[r²SCAN] amorphous In-Zn oxide (In:Zn = 1:3), O atom (bonded to 2 In and 2 Zn; 2.99 Å from the defect) at an O vacancy (charge +2; the missing O was bonded to 1 In and 3 Zn; nearest metals Zn at 2.2 Å, Zn at 2.4 Å, Zn at 2.4 Å, In at 2.6 Å and Zn at 3.1 Å) (remark: not checked against measurements; a learned potential made the glass; without the cell's charged background, about 0.2 eV higher per unit of positive charge; with the core hole its sign may differ): O 1s binding energy shift without final-state effects, relative to the O average in the defect-free film = 0.47 eV, change in the atom's initial-state O 1s binding energy on introducing the defect = 0.15 eV
[r²SCAN] non-crystalline In–Ga–Zn oxide with [In]:[Ga]:[Zn] = 10:1:1, O atom (bonded to 3 In and 1 Zn; 3.25 Å from the defect) at an O vacancy holding one H (charge +1; as H on metal; the missing O was bonded to 3 In and 1 Zn; nearest metals In at 2.2 Å, In at 2.3 Å, Zn at 2.7 Å, In at 2.7 Å and Zn at 3.6 Å) (remark: not checked against measurements; a learned potential made the glass; without the cell's charged background, about 0.2 eV higher per unit of positive charge; with the core hole its sign may differ): O 1s binding energy shift without final-state effects, relative to the O average in the defect-free film = 0.39 eV, change in the atom's initial-state O 1s binding energy on introducing the defect = 0.19 eV
[r²SCAN] amorphous In-Zn mixed oxide with a molar In-to-Zn ratio of 1:2, O atom (bonded to 1 In and 2 Zn; 2.87 Å from the defect) at an O vacancy holding one H (charge -1; as H on metal; the missing O was bonded to 2 In and 2 Zn; nearest metals In at 1.9 Å, Zn at 2.1 Å, Zn at 2.1 Å, In at 2.2 Å and Zn at 3.5 Å) (remark: not checked against measurements; a learned potential made the glass; it may ionize in a larger cell; metals trap two of the electrons, and in HSE06 such forms are almost never as stable as charge +1; without the cell's charged background, about 0.2 eV higher per unit of positive charge; with the core hole its sign may differ): O 1s binding energy shift without final-state effects, relative to the O average in the defect-free film = -0.31 eV, change in the atom's initial-state O 1s binding energy on introducing the defect = -0.01 eV
[r²SCAN] amorphous In-Ga mixed oxide with a molar In-to-Ga ratio of 1:2, O atom (bonded to 2 In and 1 Ga; 2.96 Å from the defect) at an O vacancy (charge +2; the missing O was bonded to 1 In and 2 Ga; nearest metals In at 2.4 Å, Ga at 2.5 Å, Ga at 2.6 Å, Ga at 2.8 Å and Ga at 3.2 Å) (remark: not checked against measurements; a learned potential made the glass; includes a lasting rearrangement of the glass; without the cell's charged background, about 0.2 eV higher per unit of positive charge; with the core hole its sign may differ): O 1s binding energy shift without final-state effects, relative to the O average in the defect-free film = -0.14 eV, change in the atom's initial-state O 1s binding energy on introducing the defect = 0.18 eV
[r²SCAN] amorphous Ga-Zn oxide (Ga:Zn = 5:1), O atom (bonded to 3 Ga; 3.31 Å from the defect) at interstitial H (charge +1; as a hydroxyl; nearest metals Ga at 2.3 Å, Ga at 2.3 Å, Ga at 2.5 Å, Ga at 3.3 Å and Ga at 3.3 Å) (remark: not checked against measurements; a learned potential made the glass; without the cell's charged background, about 0.2 eV higher per unit of positive charge; with the core hole its sign may differ): O 1s binding energy shift without final-state effects, relative to the O average in the defect-free film = -0.14 eV, change in the atom's initial-state O 1s binding energy on introducing the defect = 0.50 eV
[r²SCAN] non-crystalline In–Ga–Zn oxide with [In]:[Ga]:[Zn] = 2:3:1, O atom (neighbours Ga at 1.86 Å (which has 4 O), In at 2.08 Å (5 O), In at 2.09 Å (6 O)), defect-free, melt-quenched sample 5 (remark: not checked against measurements; a learned potential made the glass): O 1s binding energy shift without final-state effects, relative to the O average in the defect-free film = -0.18 eV
[r²SCAN] a-In2O3, O atom (bonded to 4 In; 3.15 Å from the defect) at interstitial H (charge -1; as H on metal; nearest metals In at 1.7 Å, In at 3.1 Å, In at 3.1 Å, In at 3.2 Å and In at 3.5 Å) (remark: not checked against measurements; a learned potential made the glass; usually not the lowest form at this charge; includes a lasting rearrangement of the glass; without the cell's charged background, about 0.2 eV higher per unit of positive charge; with the core hole its sign may differ): O 1s binding energy shift without final-state effects, relative to the O average in the defect-free film = 0.14 eV, change in the atom's initial-state O 1s binding energy on introducing the defect = -0.22 eV
[r²SCAN] amorphous In-Ga oxide (In:Ga = 2:1), O atom (bonded to 3 In and 1 Ga; to 3 In without the defect; 3.44 Å from the defect) at an O vacancy (charge 0; the missing O was bonded to 2 In and 2 Ga; nearest metals In at 1.7 Å, Ga at 1.7 Å, In at 2.1 Å, Ga at 2.9 Å and Ga at 3.6 Å) (remark: not checked against measurements; a learned potential made the glass; includes a lasting rearrangement of the glass; with the core hole its sign may differ): O 1s binding energy shift without final-state effects, relative to the O average in the defect-free film = -0.56 eV, change in the atom's initial-state O 1s binding energy on introducing the defect = -0.33 eV